Formula & Method & Remark & Migration barrier of the pair of substitutional Te and a vacancy on Ag sites [eV] \\
\hline
tellurium volume diffusion in crystalline fcc silver & RPBE & the same calculation in r2SCAN missed its lab check & 0.57 \\